{"compound": "Mo(110) (clean surface)", "system": "C atom (bonded to H and 2 C, and to Mo of the surface; C-C 1.43 to 1.45 Å, C-surface Mo 2.58 Å) of intact adsorbed aniline, adsorbed at an areal density of 0.89/nm²", "method": "r2SCAN on r2SCAN+rVV10 geometries", "Bader atomic charge q(C) in the electronic ground state [e]": -0.23, "QTAIM charge of C in the presence of the core hole, including the hole's charge [e]": -1.25, "screening electrons gained by the adsorbate with the core hole (Bader count, which overstates charge transfer)": 0.84}
{"compound": "reaction Ru(cyclo[C(CH(CH3)2)CHCHC(CH2)CHCH])(chd)* → Ru(chd)* + cyclo[C(CH(CH3)2)CHCHC(CH2)CHCH]* on Ru(0001)", "system": "chd: 1,3-cyclohexadiene", "method": "rev-vdW-DF2", "d(Ru–C) at the transition state for the bond being cleaved [Å]": 2.62, "abs(ν_imag) at the TS, rigid slab [cm^-1]": 47, "Bader charge on the adsorbate in the transition state (net) [e]": -0.42, "zero-point energy correction to the forward activation energy [eV]": 0.06}
{"compound": "ordinary bond between two Si atoms near the SiO₂/Si(001) boundary in model 3", "system": "1.6 Å into the Si from interface 1, total charge 0, reaction: Si-Si + HF → Si-F + H-Si", "method": "r2SCAN+rVV10 + transition-state theory with a kT/h prefactor", "remark": "one path at one site in one model; an end point may not be fully relaxed; not checked against measurements", "log₁₀ of the forward reaction rate (s⁻¹) including zero-point energy at 125 °C": -7.7, "log₁₀ of the forward reaction rate (s⁻¹) including zero-point energy at 400 °C": 0.9, "log10 k_r (s⁻¹, ZPE-corrected, T = 125 °C)": -11.5, "log10 k_r (s⁻¹, ZPE-corrected, T = 400 °C)": -1.3}
{"compound": "surface-hydroxylated m-HfO₂(1̄11) (2.3 OH_t and 2.3 OH_br per nm²)", "system": "surface O atom (bonded to 2 H and Hf; donating an H bond to O; 0.4 Å above the adsorbate-free surface's top heavy atom) beside reacted BuPO3H2 (split into C4H10O3P (on Hf) and H (on O)), adsorbed at an areal density of 0.76/nm²", "method": "PBEsol ΔSCF on r2SCAN+rVV10 geometries", "remark": "its lab check passed, but had no case like this; other products may be lower", "oxygen 1s ionisation energy referred to the adsorbate-free surface's vacuum level after calibration against a single measured line [eV]": 538.42, "oxygen 1s core-electron binding energy shift (ΔCEBE) from the same level in the substrate [eV]": 3.07}
{"compound": "hydrogen interstitial close to the amorphous SiO₂/amorphous InGaZnO₄ interface", "system": "amorphous SiO₂ layer, 0.6 Å away from interface 2, bonded to 1 oxygen when the charge is +1, and to 1 indium and 1 zinc when it is -1", "method": "r²SCAN", "remark": "one site in one model; shallow levels aren't counted", "q for E_VBM ≤ E_F ≤ E_CBM in a-InGaZnO₄ [e]": 1}
{"compound": "H-terminated Si(100)-(2×1), one H per surface dimer atom", "system": "reaction Si-H* + Hf(NEtMe)4 → Si-Hf(NEtMe)3* + HNEtMe (Hf(NEtMe)4 = tetrakis(ethylmethylamido)hafnium), surface cell area 1.18 nm², p = 10 Pa", "method": "transition-state theory on rev-vdW-DF2//r2SCAN+rVV10", "remark": "this method missed its lab check on sticking probabilities; crowded by its periodic images", "Arrhenius activation energy at 250 °C, relative to the adsorbed state [eV]": 0.53, "log10 of the rate constant from the adsorbed state in s⁻¹ at 250 °C": 7.7, "base-10 logarithm of the reactive sticking coefficient, 250 °C": -7.6}
{"compound": "porous organosilicate glass (SiCOH) with two methyl groups to three Si (modelled as Si27C18O45H54)", "system": "reaction Si-O + H2O → Si-OH + H-O of one molecule with one Si-O bond, at one 1.63 Å bond picked for a low product, with the attacked Si bonded to 3 O and 1 C, and the leaving O to 2 Si at an angle of 160° to the bond, in the product", "method": "r2SCAN+rVV10", "remark": "the glass is a bond-switching model", "attacked-Si Bader charge [e]": 3.15, "Bader effective charge of the departing O atom [e]": -1.51, "Bader charge on the O atom of the molecule [e]": -1.48, "Bader charge of the transferred hydrogen [e]": 0.69}
{"compound": "Cl substituting for Al at the Σ5 (210)[001] symmetric tilt grain boundary in CsCl-type NiAl", "system": "substituting for Al 1.9 Å from the boundary plane, one solute atom per 0.73 nm²", "method": "r²SCAN", "remark": "not checked against measurements", "ΔE_seg from a substitutional site in bulk NiAl (negative = attractive) [eV]": -1.13}
{"compound": "3-atom Cu cluster on bare Si0.5Ge0.5(100), with buckled dimers (p(2×2))", "system": "lowest total energy among the structures sampled, no cluster-surface reaction", "method": "r2SCAN+rVV10", "remark": "this method missed its lab check; an atom lies within the surface", "energy required to detach a single atom from the cluster onto the bare surface as an isolated adatom [eV]": 0.59}
{"compound": "BAs", "space_group": "F4̄3m, no. 216", "system": "undissociated screw dislocation, Burgers vector 1/2⟨110⟩, line along ⟨110⟩, core structure: glide set, reconstructed with a double period, dipole array with cores 17 Å apart", "method": "r²SCAN", "remark": "not checked against measurements", "dislocation core energy per unit length (core radius r_c = b) [eV/Å]": 0.673, "dislocation line energy (core + elastic) [eV/Å]": 1.456, "pre-logarithmic factor of the dislocation elastic energy [eV/Å]": 0.751, "excess volume per unit length, ΔV/L [Å³/Å]": 2.8}
{"compound": "rutile TiO₂", "system": "epitaxial (001) film, -3% in-plane biaxial strain, P42/mnm symmetry", "method": "r2SCAN+rVV10", "remark": "not checked against measurements", "E(strained) − E(stress-free) [meV per formula unit]": 72.1, "mean biaxial stress (negative if compressive) [GPa]": -13.0}
{"compound": "α-cristobalite SiO2(101) with 4.9 single silanols per nm²", "system": "Cl atom (bonded to Nb; Cl-Nb 2.36 Å; one of 4 alike) of intact adsorbed NbCl5, coverage 0.61 per nm²", "method": "r2SCAN on r2SCAN+rVV10 geometries", "Bader atomic charge q(Cl) in the electronic ground state [e]": -0.54, "QTAIM charge of Cl in the presence of the core hole, including the hole's charge [e]": 0.07, "screening electrons gained by the adsorbate with the core hole (Bader count, which overstates charge transfer)": 0.09, "initial-state Cl 2p3/2 CLS range over like atoms (max − min) [eV]": 0.16}
{"compound": "gas-phase reaction Al(CH3CH(CH2)CH3)2Cl → Al(CH3CH(CH2)CH3)(CH3)Cl + CH3CHCH2", "method": "RPBE//PBE0-D3(BJ)", "remark": "the same calculation in ωB97M-V missed its lab check on main-group barriers", "ΔH‡(298 K), single step [kJ/mol]": 134.7}
{"compound": "gas-phase dissociation MoO(OEt) → MoO + OEt", "method": "r2SCAN-D4//ωB97X-D3(BJ)", "remark": "not checked against measurements; a structure keeps a stray imaginary mode", "bond strength (BDE, 0 K) [eV]": 4.36}
{"compound": "amorphous Al2O3 on monolayer WSe2", "system": "model's 16 W atoms bonded to six Se in the monolayer WSe2 in a stack", "method": "PBEsol on HSE06+D3(BJ) geometries", "remark": "atoms' shifts narrowly missed their lab check; one small model of the interface", "mean initial-state W 4f binding-energy shift (relative to the mean line inside the monolayer WSe2) [eV]": 0.00, "lowest initial-state W 4f binding-energy shift (relative to the mean line inside the monolayer WSe2) [eV]": -0.02, "highest initial-state W 4f binding-energy shift (relative to the mean line inside the monolayer WSe2) [eV]": 0.03}
{"compound": "a-InGaZnO₄ (low density, 5.24 g/cc)", "system": "O vacancy holding one H (charge 0; as H on metal; the missing O was bonded to 1 In, 1 Ga and 1 Zn; nearest metals Ga at 1.7 Å, Zn at 1.9 Å, Zn at 2.9 Å, In at 3.1 Å and In at 3.6 Å)", "method": "LAK on r2SCAN geometries", "remark": "not checked against measurements; a learned potential made the glass; it may ionize in a larger cell", "standard deviation of the full EPR spectrum due to In, Ga and H hyperfine splittings [mT]": 462.8, "standard deviation of the complete electron paramagnetic resonance line shape from hyperfine coupling to all indium, gallium and hydrogen nuclei but the single largest contributor [mT]": 43.1, "spin delocalization (participation ratio, fraction of the ~170-atom cell)": 0.043}
{"compound": "a-InZnO (In:Zn = 1:2)", "system": "O atom (bonded to 1 In and 3 Zn; 2.62 Å from the defect) at an O vacancy holding one H (charge +1; as H on metal; the missing O was bonded to 1 In and 3 Zn; nearest metals Zn at 1.6 Å, Zn at 2.3 Å, In at 2.3 Å, Zn at 2.9 Å and Zn at 3.6 Å)", "method": "LAK on r2SCAN geometries", "remark": "such values missed their lab check; a learned potential made the glass; includes a lasting rearrangement of the glass", "C_Q (e²qQ/h) of ¹⁷O [MHz]": 1.24}
{"compound": "H₃O⁺-mediated Si–N hydrolysis in the SiN_x cluster model Si(NHSiH₃)₂(NH₂)-NHSiH₃ in aqueous acid", "system": "3 extra explicit H2O, [etchant] = 1 M, associative pathway", "method": "PBE0-D3(BJ)/SMD//B3LYP-D4", "remark": "this method missed its lab check; ωB97M-V's Si-N barriers are far below those from measured etch rates", "activation free energy at 25 °C (largest rise from the reactants or any earlier minimum) [kJ/mol]": 37.5, "log₁₀(k_TST/s⁻¹) per bond (25 °C, [etchant] = 1 M)": 6.2}
{"compound": "gaseous YH3⁺", "system": "doublet, rearranged, cation of: yttrium trihydride", "method": "ωB97X-D3(BJ)", "vibrational zero-point energy [eV]": 0.488}
{"compound": "sapphire (Al₂O₃)", "system": "point defect C_O, charge 0, spin 1, about C2 symmetry, nucleus: Al with 5 O at 1.83 to 2.06 Å and 1 C at 2.09 Å, 2.09 Å from the atom with the most spin, mean of 2 alike", "method": "HSE06", "remark": "the isotropic part lacks core polarization", "isotropic component of the aluminum-27 hyperfine interaction [MHz]": 37.8, "²⁷Al anisotropic hyperfine constant b (A∥ = a + 2b) [MHz]": 6.39}
{"compound": "amorphous In-Zn oxide (In:Zn = 1:1)", "system": "O atom (bonded to 2 In and 2 Zn at 1.98 to 2.16 Å), defect-free, quenched sample 2", "method": "r²SCAN", "remark": "such values missed their lab check; a learned potential made the glass", "C_Q (e²qQ/h) of ¹⁷O [MHz]": 1.70, "electric field gradient asymmetry parameter": 0.60}
{"compound": "gaseous TaCpCl4", "method": "PBE0-D3(BJ)", "dipole moment μ [D]": 5.74, "HOMO level [eV]": -7.91, "calculated HOMO-LUMO energy gap [eV]": 4.54, "ZPE [kJ/mol]": 238.8, "standard-state entropy at 298 K [J/(mol K)]": 435, "strongest IR band position (harmonic) [cm^-1]": 346}
{"compound": "ML NbOBr₂ (structure type: NbOI₂)", "system": "at -2% strain along the halogen-bridged axis with the other axis held, uniform polarization reversal at fixed lattice", "method": "r2SCAN+rVV10", "remark": "not checked against measurements", "switching barrier [meV per 8-atom cell]": 17.53}
{"compound": "gaseous Ru(dmpd)2⁻", "system": "doublet, rearranged, anion of: bis(2,4-dimethylpentadienyl)ruthenium", "method": "ωB97X-D3(BJ)", "remark": "the ion is at best metastable", "smallest Ru–C separation [Å]": 2.070}